Crystal	System	Theory	Remark	Result
diffusion of the Ni vacancy along the (111) twin boundary in MnP-type NiSi	-	r²SCAN	not checked against measurements	segregation energy relative to the same defect in bulk NiSi (negative = favourable) -0.32 eV
gaseous SiPhCl3	name: trichloro(phenyl)silane	binary-encounter-Bethe (BEB) theory on Hartree-Fock orbitals with an ωB97M-V threshold	not checked against measurements	maximum total electron-impact ionization cross section 23.1 Å²; electron energy at the peak of the ionisation cross section 74 eV